Simulation summary

formula  symmetry  experiment  theory  remark  zone-center TO phonon frequency [cm-1]
rocksalt SrS  -  zone-centre TO phonon 194 cm⁻¹ (NaCl type)  PBE+D3  -  187
rocksalt RbI  -  zone-centre TO phonon 74.3 cm⁻¹ (rock-salt)  AM05  -  62.7
B1 LiH  -  zone-centre TO phonon 590 cm⁻¹ (NaCl type, infrared reflectivity oscillator fit)  rev-vdW-DF2  -  581
wurtzite CdS  -  zone-centre TO phonon 228 cm⁻¹ (wurtzite, A1, bulk, Raman spectroscopy)  BLYP  the highest polar mode's  204
γ-CuBr  -  zone-centre TO phonon 133 cm⁻¹ (zincblende, single crystal, Raman scattering)  PET-OMAD, harmonic, on a structure that the potential relaxed and DFT didn't  -  143
layered LiCoO2  R-3m  -  r2SCAN0  the highest polar mode's  656
rhombohedral Sb2Te3  R-3m  -  BLYP  it relaxed far from the starting structure; the highest polar mode's  144
chalcopyrite ZnSnP₂  -  -  r2SCANh  the highest polar mode's  363
CsCl-type CsBr  Pm-3m  zone-centre TO phonon 74 cm⁻¹ (infrared absorption maximum)  r2SCAN+D4  -  71.9
m-GaTe  -  -  r2SCAN+rVV10  the highest polar mode's  277
RbClO3  R3m  -  PBE0  the highest polar mode's  1003
YVO₄  I4₁/amd  -  r2SCANh  the highest polar mode's  832